Simulation summary

- amorphous InGaZnO4 (a-InGaZnO4), O atom (bonded to 1 In, 1 Ga and 2 Zn; 3.21 Å from the defect) at an O vacancy holding one H (charge -1; as H on metal; the missing O was bonded to 1 In and 2 Ga; nearest metals Ga at 1.5 Å, Zn at 1.6 Å, Zn at 2.3 Å, Ga at 2.5 Å and Ga at 3.0 Å): HSE06 on r2SCAN geometries (remark: such values missed their lab check; a learned potential made the glass; metals trap two of the electrons, and in HSE06 such forms are almost never as stable as charge +1) ¹⁷O C_Q -1.78 MHz
- amorphous In-Ga-Zn oxide (In:Ga:Zn = 5:1:3), O atom (bonded to 3 In and 1 Zn at 2.09 to 2.38 Å), defect-free, quenched sample 3: r2SCAN with semicore states (remark: such values missed their lab check; a learned potential made the glass) ¹⁷O C_Q -1.05 MHz